DFT results

crystal & theory & remark & result \\
\hline
InSb covered by Ta$_{2}$O$_{5}$ & r²SCAN with hybrid band edges & a learned potential made the glass; this method failed its lab check & conduction band discontinuity (Ta$_{2}$O$_{5}$ relative to InSb) 2.352 eV; valence band discontinuity (hole barrier) 3.311 eV \\
interface between LaRh$_{2}$ and H-terminated diamond(111) & r²SCAN with HSE06 band edges & this method failed its lab check & n-type barrier height 3.59 eV; p-type barrier height 1.71 eV \\
Co$_{2}$B(110)/monoclinic ZrO$_{2}$(11$\bar{1}$) stack & r²SCAN+rVV10 with HSE06 band edges & this method failed a lab check: a barrier's change between two metals on one substrate & n-type barrier height 1.47 eV; p-type barrier height 3.73 eV \\
WSSe monolayer (S side down) contacted by NbSe$_{2}$ & r²SCAN+rVV10 with HSE06 band edges & this method failed a lab check: a barrier's change between two contacts, against spectra & n-type barrier height 1.451 eV; p-type barrier height 0.479 eV \\
interface between Zr and BP(001) & r²SCAN with HSE06 band edges & this method failed a lab check: a barrier's change between two contacts on one III–V crystal; this method failed a lab check: a barrier's change between two nitrides or other such compounds on Si or Ge & n-type barrier height 0.84 eV; p-type barrier height 1.10 eV \\
interface between HfB$_{2}$ and GaSb(001) & r²SCAN with HSE06 band edges & this method failed a lab check: a barrier's change between two contacts on one III–V crystal; this method failed a lab check: a barrier's change between two nitrides or other such compounds on Si or Ge & n-type barrier height 0.50 eV; p-type barrier height 0.04 eV \\
Bi$_{2}$Ru$_{2}$O$_{7}$(111)/LaOF(101) stack & r²SCAN+rVV10 with HSE06 band edges & this method failed a lab check: a barrier's change between two metals on one substrate & n-type barrier height 4.07 eV; p-type barrier height 2.32 eV \\
Cmcm ZrSi2(001) on I-42d CuInTe2(110) & r²SCAN+rVV10 with HSE06 band edges & this method failed a lab check: a barrier's change between two metals on one substrate & n-type barrier height 0.46 eV; p-type barrier height 0.37 eV \\
Pm-3m RuAl(110) on P-4m2 AlInAs2(100) [zincblende (110)] & r²SCAN+rVV10 with HSE06 band edges & this method failed a lab check: a barrier's change between two metals on one substrate & n-type barrier height 0.50 eV; p-type barrier height 0.90 eV \\
In(101) bonded to CaMoO$_{4}$(112) (scheelite type) & r²SCAN+rVV10 with HSE06 band edges & - & n-type barrier height 0.54 eV \\
interface between NbN and GaSb(001) & r²SCAN with HSE06 band edges & this method failed a lab check: a barrier's change between two contacts on one III–V crystal; this method failed a lab check: a barrier's change between two nitrides or other such compounds on Si or Ge & n-type barrier height 0.26 eV; p-type barrier height 0.28 eV \\
W(110) bonded to MgSiN$_{2}$(100) (β-NaFeO2 type) & r²SCAN+rVV10 with HSE06 band edges & - & n-type barrier height 2.77 eV \\
Tl on InGaAs2(001) & r²SCAN with HSE06 band edges & this method failed a lab check: a barrier's change between two contacts on one III–V crystal; this method failed a lab check: a barrier's change between two nitrides or other such compounds on Si or Ge & n-type barrier height -0.03 eV; p-type barrier height 0.55 eV \\
Mn$_{2}$Au(103)/ZnSnSb$_{2}$(100) stack & r²SCAN+rVV10 with HSE06 band edges & this method failed a lab check: a barrier's change between two metals on one substrate & n-type barrier height 0.40 eV; p-type barrier height -0.03 eV \\
NiS(10$\bar{1}$1)/Nb$_{2}$O$_{5}$(100) stack & r²SCAN+rVV10 with HSE06 band edges & this method failed a lab check: a barrier's change between two metals on one substrate & n-type barrier height 0.58 eV; p-type barrier height 3.53 eV \\
Rh2Ge on ZnSe(001) & r²SCAN with HSE06 band edges & this method failed a lab check: a barrier's change between two contacts on one III–V crystal; this method failed a lab check: a barrier's change between two nitrides or other such compounds on Si or Ge & n-type barrier height 1.12 eV; p-type barrier height 1.17 eV \\